First-principles data

Ni$_{5}$Si$_{2}$ (Cccm), point defect P$_{i}$
functional: r²SCAN
remark: with one Si atom pushed out of its site
relaxation volume of one P interstitial: 12.1 Å³

La$_{2}$Sc$_{2}$O$_{5}$ (Imma), point defect P$_{i}$
functional: r²SCAN
relaxation volume of one P interstitial: 26.8 Å³
M$_{tot}$(host cell + one P atom) − M$_{tot}$(host cell): 1 μ_B

ordered Hf$_{0.5}$Zr$_{0.5}$O$_{2}$ (P2$_{1}$/c), point defect P$_{i}$
functional: r²SCAN
relaxation volume of one P interstitial: 6.4 Å³
M$_{tot}$(host cell + one P atom) − M$_{tot}$(host cell): 1 μ_B

Pd$_{6}$Al$_{5}$ (Immm), point defect P$_{i}$
functional: r²SCAN
relaxation volume of one P interstitial: 10.5 Å³
M$_{tot}$(host cell + one P atom) − M$_{tot}$(host cell): 0.00 μ_B

Y$_{4}$C$_{7}$ (P2$_{1}$/c), point defect P$_{i}$
functional: r²SCAN
relaxation volume of one P interstitial: 16.3 Å³
M$_{tot}$(host cell + one P atom) − M$_{tot}$(host cell): 0.00 μ_B

TiIrO$_{4}$ (Cmmm), point defect P$_{i}$
functional: r²SCAN
relaxation volume of one P interstitial: 16.7 Å³
M$_{tot}$(host cell + one P atom) − M$_{tot}$(host cell): 0.34 μ_B

Hf$_{2}$GaC (P6$_{3}$/mmc), point defect P$_{i}$
functional: r²SCAN
remark: with one Ga atom pushed out of its site
relaxation volume of one P interstitial: 3.8 Å³

Ir3Si2 (P-3m1), interstitial P
functional: r²SCAN
remark: with one Si atom pushed out of its site
relaxation volume of one P interstitial: 8.0 Å³

Nb$_{4}$N$_{5}$ (I4/m), point defect P$_{i}$
functional: r²SCAN
remark: with one Nb atom pushed out of its site
relaxation volume of one P interstitial: 6.5 Å³

monoclinic tridymite (SiO2) (Cc), interstitial P
functional: r²SCAN
relaxation volume of one P interstitial: 34.8 Å³
M$_{tot}$(host cell + one P atom) − M$_{tot}$(host cell): 1 μ_B

Ta$_{3}$Al$_{2}$N (P4$_{1}$32), point defect P$_{i}$
functional: r²SCAN
remark: with one N atom pushed out of its site
relaxation volume of one P interstitial: 24.8 Å³

Nb$_{3}$SiC (Cmcm), point defect P$_{i}$
functional: r²SCAN
remark: with one C atom pushed out of its site
relaxation volume of one P interstitial: 17.7 Å³

Nb3C (Pmmn), interstitial P
functional: r²SCAN
remark: with one C atom pushed out of its site
relaxation volume of one P interstitial: 17.8 Å³

D03 Fe$_{3}$Co (Fm$\bar{3}$m), point defect P$_{i}$
functional: r²SCAN
relaxation volume of one P interstitial: 18.9 Å³
M$_{tot}$(host cell + one P atom) − M$_{tot}$(host cell): -0.26 μ_B

tetragonal Pt$_{2}$Si, point defect P$_{i}$
functional: r²SCAN
relaxation volume of one P interstitial: 19.9 Å³
M$_{tot}$(host cell + one P atom) − M$_{tot}$(host cell): 0.00 μ_B

V5C2 (C2/c), interstitial P
functional: r²SCAN
remark: with one C atom pushed out of its site
relaxation volume of one P interstitial: 13.7 Å³

Ti$_{4}$C$_{3}$N (Pm$\bar{3}$m), point defect P$_{i}$
functional: r²SCAN
relaxation volume of one P interstitial: 16.9 Å³
M$_{tot}$(host cell + one P atom) − M$_{tot}$(host cell): 0.00 μ_B

Ti$_{2}$InN MAX phase, point defect P$_{i}$
functional: r²SCAN
remark: with one N atom pushed out of its site
relaxation volume of one P interstitial: 29.0 Å³

Ni$_{13}$Pt$_{2}$ (P$\bar{1}$), point defect P$_{i}$
functional: r²SCAN
remark: with one Ni atom pushed out of its site
relaxation volume of one P interstitial: 3.4 Å³

Ca$_{5}$Ni$_{2}$Sb (I4/mcm), point defect P$_{i}$
functional: r²SCAN
remark: with one Ni atom pushed out of its site
relaxation volume of one P interstitial: 9.6 Å³